Computed values

Al3ZnBa [I4mm]
functional: r²SCAN
permittivity at 633 nm (ε1): 2.3
permittivity at 633 nm (ε2): 27

Pd4Mg3Ca2 [Cmce]
functional: r²SCAN
permittivity at 633 nm (ε1): -9.5
permittivity at 633 nm (ε2): 11

SrPdAgZn [R3m]
functional: r²SCAN
permittivity at 633 nm (ε1): -8.0
permittivity at 633 nm (ε2): 4.5

Zn2AuY2 [C2/m]
functional: r²SCAN
permittivity at 633 nm (ε1): -8.2
permittivity at 633 nm (ε2): 9.9

PdIrRh6 [C2/m]
functional: r²SCAN
permittivity at 633 nm (ε1): -36
permittivity at 633 nm (ε2): 32

Y2GeSe [I41/amd]
functional: r2SCAN+rVV10
permittivity at 633 nm (ε1): 4.5
permittivity at 633 nm (ε2): 9.9

Cu3Sn4O12 [Im-3]
functional: r²SCAN
permittivity at 633 nm (ε1): 7.5
permittivity at 633 nm (ε2): 4.9

Ir2WNb [Pmmm]
functional: r²SCAN
permittivity at 633 nm (ε1): 11
permittivity at 633 nm (ε2): 27

Zr3C [Immm]
functional: r²SCAN
permittivity at 633 nm (ε1): 1.7
permittivity at 633 nm (ε2): 16

PtCr3 [Pm-3n]
functional: r²SCAN
permittivity at 633 nm (ε1): 3.8
permittivity at 633 nm (ε2): 23

Mo2TaTi [Fm-3m]
functional: r²SCAN
permittivity at 633 nm (ε1): -1.8
permittivity at 633 nm (ε2): 16

Zn4Au2Ca3 [C2/m]
functional: r²SCAN
permittivity at 633 nm (ε1): -15
permittivity at 633 nm (ε2): 9.3

ZrY2N3 [I4/mmm]
functional: r²SCAN
permittivity at 633 nm (ε1): 0.29
permittivity at 633 nm (ε2): 0.68

MgPd6Cu5 [Cmmm]
functional: r²SCAN
permittivity at 633 nm (ε1): -8.6
permittivity at 633 nm (ε2): 20

Zn3Ga2Sn [C2/m]
functional: r²SCAN
permittivity at 633 nm (ε1): -32
permittivity at 633 nm (ε2): 28

Pt6Pd2B [Fm-3m]
functional: r²SCAN
permittivity at 633 nm (ε1): -14
permittivity at 633 nm (ε2): 19